Computed values

PdCs2Cl4 [P4/mmm], at a temperature of 300 K by r²SCAN+rVV10 → lattice thermal conductivity (a) 0.69 W/(m K), lattice thermal conductivity (b) 0.69 W/(m K), lattice thermal conductivity (c) 0.92 W/(m K)
AlCu2YSr2O7 [Ima2], at a temperature of 300 K by r2SCAN meta-GGA → lattice thermal conductivity 2.9 W/(m K), isotopically pure lattice thermal conductivity 2.9 W/(m K), lattice thermal conductivity in 100 nm grains 2.5 W/(m K), lattice thermal diffusivity 1.1 mm²/s, isochoric heat capacity 2.61 MJ/(m³ K), heat capacity weighted anharmonic linewidth percent of frequency 3.2
PaLa2Cs2Se6 [C2/m], at a temperature of 300 K by r²SCAN+rVV10 → lattice thermal conductivity (a) 1.7 W/(m K), lattice thermal conductivity (b) 1.5 W/(m K), lattice thermal conductivity (c) 0.97 W/(m K)
Cu2CdSnTe3Se [Cm], at 300 K by r²SCAN+rVV10 → lattice thermal conductivity (a) 4.5 W/(m K), lattice thermal conductivity (b) 4.4 W/(m K), lattice thermal conductivity (c) 3.9 W/(m K)
ordered MgGe0.5Si0.5N2 [Pmn21], at a temperature of 600 K by r2SCAN meta-GGA → lattice thermal conductivity (a) 32 W/(m K), lattice thermal conductivity (b) 19 W/(m K), lattice thermal conductivity (c) 30 W/(m K)
Pt2ZrMgSb2 [I-42d], at a temperature of 600 K by r2SCAN meta-GGA → lattice thermal conductivity (a) 3.9 W/(m K), lattice thermal conductivity (b) 3.9 W/(m K), lattice thermal conductivity (c) 3.9 W/(m K)
MoTeSe [R3m], at a temperature of 600 K by r²SCAN+rVV10 → lattice thermal conductivity (a) 16 W/(m K), lattice thermal conductivity (b) 16 W/(m K), lattice thermal conductivity (c) 1.1 W/(m K)
SnCa3Se4 [P4/mmm], at a temperature of 300 K by r²SCAN+rVV10 → lattice thermal conductivity 4.3 W/(m K), isotopically pure lattice thermal conductivity 4.5 W/(m K), lattice thermal conductivity in 100 nm grains 3.5 W/(m K), lattice thermal diffusivity 2.8 mm²/s, isochoric heat capacity 1.52 MJ/(m³ K), heat capacity weighted anharmonic linewidth percent of frequency 2.4
TiP2S6 [Fdd2], at a temperature of 600 K by r2SCAN meta-GGA → lattice thermal conductivity 1.3 W/(m K), isotopically pure lattice thermal conductivity 1.3 W/(m K), lattice thermal conductivity in 100 nm grains 1.1 W/(m K), lattice thermal diffusivity 0.87 mm²/s, isochoric heat capacity 1.50 MJ/(m³ K), heat capacity weighted anharmonic linewidth percent of frequency 3.3
In3CuSb2Te2 [P-4m2], at a temperature of 300 K by r²SCAN+rVV10 → lattice thermal conductivity (a) 7.5 W/(m K), lattice thermal conductivity (b) 7.5 W/(m K), lattice thermal conductivity (c) 5.8 W/(m K)
MgCa5S6 [C2/m], at a temperature of 300 K by r2SCAN meta-GGA → lattice thermal conductivity (a) 8.7 W/(m K), lattice thermal conductivity (b) 8.1 W/(m K), lattice thermal conductivity (c) 8.5 W/(m K)
ZnP3 [Pmmn], at a temperature of 600 K by r2SCAN meta-GGA (remark: metallic, and in good metals electrons carry most of the heat; the lattice part leaves out scattering by electrons, so may be too high) → lattice thermal conductivity 6.1 W/(m K), isotopically pure lattice thermal conductivity 6.2 W/(m K), lattice thermal conductivity in 100 nm grains 3.9 W/(m K), lattice thermal diffusivity 2.8 mm²/s, isochoric heat capacity 2.15 MJ/(m³ K), heat capacity weighted anharmonic linewidth percent of frequency 2.9